Calculations on Fe2NiSi6 (Immm) with r2SCAN yield a magnetization M of 0.00 μ_B/atom.

Calculations on BaBe2P2 (I4/mmm) with r2SCAN yield a magnetization M of 0.00 μ_B/atom.

With r2SCANh, we obtain for Ti₃ZnO₇ (R3, No. 146) a magnetization M of 0.00 μ_B/atom.

Calculations on WTiLi₂N₄ (Pc, No. 7) with r2SCAN yield a magnetization M of 0.00 μ_B/atom.

Calculations on Nd4Zn12PbSnGe4 (Pmm2) with r2SCAN (remark: 4f moments left out) yield a magnetization M of 0.00 μ_B/atom.

With r2SCAN, we obtain for ZrTi (Pmmn) (remark: the magnetic order is undecided) a magnetization M of 0.00 μ_B/atom.

With HSEsol, we obtain for Al2CTe (Pna21) a magnetization M of 0.00 μ_B/atom.

With r2SCAN, we obtain for Bi4In6Ga6O21 (Cm) a magnetization M of 0.00 μ_B/atom.

Calculations on GePoO₄ (I4₁/a, No. 88) with r2SCAN yield a magnetization M of 0.00 μ_B/atom.

With r2SCAN, we obtain for BaHo2PdO5 (P4/mbm) (remark: 4f moments left out) a magnetization M of 0.00 μ_B/atom.

With r2SCAN, we obtain for Cs2PtSn12 (Fm-3) a magnetization M of 0.00 μ_B/atom.

Calculations on Mo₃C₂H (Immm, No. 71) with r2SCAN yield a magnetization M of 0.00 μ_B/atom.

With r2SCAN, we obtain for Pd₂Y₂O₅ (P4₂/m, No. 84) a magnetization M of 0.00 μ_B/atom.

Calculations on Y2AlSi (Amm2) with PBEsol yield a magnetization M of 0.00 μ_B/atom.

With PBEsol, we obtain for V₂CTe (P6₃/mmc, No. 194) a magnetization M of 0.00 μ_B/atom.

With r2SCAN, we obtain for LaSrSe₂ (P4/mmm, No. 123) a magnetization M of 0.00 μ_B/atom.

Calculations on GaMnCsF₇ (C2, No. 5) with r2SCAN+U (remark: the magnetic order is undecided) yield a magnetization M of 0.40 μ_B/atom.

With r2SCAN+U, we obtain for GaIn₂Cu₃O₆ (C2/m, No. 12) a magnetization M of 0.00 μ_B/atom.

Calculations on Au₄Rb₃ (Cmcm, No. 63) with r2SCAN+rVV10 yield a magnetization M of 0.00 μ_B/atom.

Calculations on Ti₂HfN₃ (Immm, No. 71) with r2SCAN yield a magnetization M of 0.00 μ_B/atom.

With r2SCAN+rVV10, we obtain for BiY₃CaSe₃ (Pm3̄m, No. 221) a magnetization M of 0.00 μ_B/atom.

With r2SCAN+rVV10, we obtain for Tc₃YSi₂ (Cccm, No. 66) (remark: the magnetic order is undecided) a magnetization M of 0.00 μ_B/atom.

Calculations on SmPd5Au4 (P4/m) with r2SCAN (remark: 4f moments left out) yield a magnetization M of 0.00 μ_B/atom.

Calculations on Zn2P2S (I-4m2) with r2SCANh yield a magnetization M of 0.00 μ_B/atom.